Computed values

With r2SCAN+rVV10, we obtain for a surface Mo atom (bonded to 10 Mo, and to C of the adsorbate; level with the adsorbate-free surface's top heavy atom; one of 2 alike) beside intact adsorbed PhSH on clean Mo(110) (adsorbed at a surface density of 0.89 × 10¹⁴ per cm²) (remark: at best metastable, as a reacted form is lower) a shortest Mo–Mo bond length of 2.63 angstrom, a largest bond length d(Mo–Mo) of 3.17 angstrom and a surface–adsorbate Mo–C bond length of 2.48 angstrom.